Computed values

DFT (r2SCAN) predicts that the Y-Ni-Al-Tl compound Y2Ni6AlTl3 (space group C2/m, No. 12) (+1% biaxial strain in the (100) plane) has a volume of 17.2 Å³/atom.
TPSS predicts that barium lead tin oxide (BaPbSn2O6) (space group Pmm2, No. 25) (-4.5% biaxial strain in the (010) plane) has a mean electron mass of 0.28 m_e.
hybrid DFT (HSE06) predicts that Ga2Al2Te5Se (space group P1, No. 1) has a mean electron mass of 0.24 m_e.
N12 gives ScAlSi2 (space group P-3m1) a density of states within about 0.2 eV of the Fermi level of 0.253 states/eV per atom.
r2SCAN+SOC predicts that YSF (yttrium fluorosulfide) (space group P4/nmm, No. 129) (on the lattice of NdSF) has a computed smallest direct gap of 1.887 eV.
PET-OMat-S (machine-learned potential) gives Hf2Ir2Co2InPb (space group P-4m2, No. 115) a shear modulus (Hill average) of 49.62 GPa, a Young's modulus (Hill average) of 132.9 GPa, an elastic constant C11 of 237.2 GPa, an elastic constant C12 of 103.1 GPa, an elastic constant C13 of 105.1 GPa and an elastic constant C33 of 159.2 GPa.
DFT (r2SCAN) predicts that InGaNSb (space group P3m1) (at 3 GPa) has a change in volume of -4.949 %.
hybrid DFT (HSE06) predicts that CaAlNO (space group Pca21, No. 29) has a density of 3.057 g/cm³, a mean distance to the nearest neighbour of 1.970 Å, a lattice constant a of 5.804 Å, a lattice constant b of 7.054 Å, a lattice constant c of 5.152 Å and a mean distance from the Al site to its 4 nearest neighbours of 1.862 Å.
HSEsol predicts that the Rh-Pd compound RhPd3 (space group Pmmn, No. 59) has a computed band gap of 0.00 eV.
MACE-MPA-0 (machine-learned potential) predicts that zinc cadmium tin oxide (Zn5CdSnO8) (space group Immm, No. 71) has an energy of formation of -1.42 eV/atom.
OFR2 predicts that lithium copper vanadium fluoride (LiCuVF6) (space group P312, No. 149) has a net moment of 0.11 μB/atom.
EAM (force field) predicts that the Pt-Pd-Fe compound Pt2PdFe9 (space group P4/mmm, No. 123) has a volume of 12.2 Å³/atom.
DFT (PBEsol) gives Ru4Rh2NiAl7 (space group C2/m) an elastic Debye temperature of 559.0 K.
DFT (LDA) gives Zn4P6N12O (space group I-43m) a computed smallest direct gap of 3.345 eV.
DFT (PBEsol) predicts that the Yb-Ni-In compound YbNiIn2 (space group Cmcm, No. 63) has an energy of formation of -0.43 eV/atom.
rVV10 gives C4H6N2Se2Ge (space group Pmmn, No. 59) (remark: doubtful: it relaxed to a cell whose proportions differ from the given one's by over 8%; without LO-TO splitting) a top optical phonon of 3082 cm-1.
DFT (PBEsol) predicts that strontium chromium oxide (SrCrO2) (space group P4/mmm, No. 123) (remark: not the ground state) has a volume of 13.3 Å³/atom.
DFT (PBEsol) predicts that AuInO2 (space group R-3m) (on the lattice of AgInO2) has a density of states within about 0.2 eV of the Fermi level of 0.185 states/eV per atom and a mean Fermi velocity of 2.069 10⁵ m/s.
MS-PBEl gives zirconium platinum selenide (ZrPt2Se6) (space group P-31m, No. 162) (remark: doubtful) a mean electron mass of 0.82 m_e.
DFT (r2SCAN) gives potassium cerium silver sulfide (K2CeAg2S4) (space group C2/m, No. 12) (-3% uniaxial strain along [001]) (remark: doubtful) a hole mass (harmonic mean over directions) of 1.098 m_e.
DFT (r2SCAN) gives Cd4Mg3S2Se5 (space group R3m, No. 160) an energy of formation of -1.02 eV/atom.
DFT (PBEsol) gives gold niobium selenide (Au2NbSe) (space group R-3m, No. 166) an elastic Debye temperature of 173.0 K.
TM gives antiperovskite Y3SnC an energy of formation of -0.78 eV/atom.
vdW-DF-C09 predicts that Pt2RhCo4Ni (space group P4/mmm) (remark: doubtful: it includes the strain energy of another functional's geometry) has an energy of formation of -0.01 eV/atom.
PET-OMAD-S (machine-learned potential) gives BiNiO3 (bismuth nickelate) (space group R3c, No. 161) (+2% uniaxial strain along [0001], other dimensions held) an energy relative to the unstrained cell of 2.271 meV/atom and a uniaxial stress, positive in tension of 3.398 GPa.
HSE06+D3(BJ) gives C4Cl6 (space group C2/m) a computed band gap of 5.51 eV.
DFT (r2SCAN) predicts that the Y-Hf-Ti-Zn compound Y2HfTiZn12 (space group P-6m2, No. 187) has a density of 7.449 g/cm³, a mean distance to the nearest neighbour of 2.709 Å, a lattice constant a of 5.939 Å, a lattice constant c of 8.674 Å and a mean distance from the Ti site to its 12 nearest neighbours of 2.870 Å.
DFT (PBEsol) gives the Ti-Ir-Ga compound TiIr3Ga2 (space group P4/mmm, No. 123) (at 5 GPa) a density of states within about 0.2 eV of the Fermi level of 0.404 states/eV per atom, a shear modulus (Hill average) of 101.7 GPa, a Young's modulus (Hill average) of 271.2 GPa, an elastic constant C13 of 223.6 GPa, an elastic constant C33 of 355.8 GPa and an elastic constant C44 of 110.1 GPa.
GLLB-SC gives HfSi5N8 (space group F-43m, No. 216) a computed band gap of 5.69 eV.
r2SCAN+SOC gives CaBeAsH (space group P3m1) (on the lattice of CaBePH) a mean electron mass of 0.54 m_e.
DFT (PBEsol) gives lead cadmium tin sulfide (PbCdSn4S6) (space group P2/m, No. 10) (at 6 GPa) a volume of 21.6 Å³/atom.
rigid-ion Morse (force field) gives strontium iron oxide (SrFe2O4) (space group Imma, No. 74) (remark: doubtful: it relaxed to a cell whose proportions differ from the given one's by over 8%) a bulk modulus of 145 GPa.